{"compound": "W₂Mo₂NbCrC₆", "space_group": "Cm, no. 8", "system": "-2.4% biaxial strain parallel to (001)", "method": "PBEsol", "volume [Å³ per atom]": 10}
{"compound": "Pb8S5Se3", "space_group": "C2/m", "system": "C2/m order with 38% unlike pairs", "method": "r²SCAN", "volume [Å³ per atom]": 28}
{"compound": "BaPbPCl", "space_group": "R3m, no. 160", "method": "PBEsol", "mean electron mass [electron masses]": 0.30}
{"compound": "intermetallic Ru₂CuAl₆", "space_group": "C2/m, no. 12", "system": "ordered, space group C2/m", "method": "PBEsol", "longitudinal speed of sound in a polycrystal [km/s]": 5.930, "transverse speed of sound in a polycrystal [km/s]": 2.901, "elastic Debye temperature [K]": 382.3}